First-principles data

We ran HSE06 on InTi₂ZrB (P4/mmm) and found that its volume is 17 Å³ per atom.

When PtSnZrS₆ (P3m1) is calculated with optB88-vdW, the volume is 22 Å³ per atom.

When Ir₆WTa (P6̄m2) is calculated with r2SCAN+D3(BJ), the volume is 14 Å³ per atom.

We ran HSE06 on FeInPbF₆ (P3m1) and found that its volume is 16 Å³ per atom.

We ran r2SCAN+rVV10 on SnZrSSe₃ (Cm) and found that its volume is 25 Å³ per atom.

We ran mBEEF on Al₆P₃AsSb₂ (P3m1) (+1% uniaxial strain along [0001]) and found that its volume is 24 Å³ per atom.

When Ir₃Na₃SeS₅ (Cm) is calculated with HSE06, the volume is 18 Å³ per atom.

We ran PBEsol on NiPt₂Ru₃ (P4/mmm) and found that its volume is 13 Å³ per atom.

We ran PBEsol on SnGe (P63mc) and found that its volume is 29 Å³ per atom.

When ordered Cs₁.₅K₀.₅Mo₀.₅W₀.₅O₄ (P3m1) is calculated with PBEsol, the volume is 21 Å³ per atom.

We ran vdW-DF3-opt2 on CoNb₂ (I4/mcm) and found that its volume is 15 Å³ per atom.

We ran PET-MAD-S 1.6 (machine-learned potential) on LiHfNO (P-6m2) and found that its volume is 12 Å³ per atom.